[r²SCAN] Al2 N1 P1 (P3m1, #156), (0001) in-plane biaxial strain of +0.75%: volume per atom = 15.2 Å^3/atom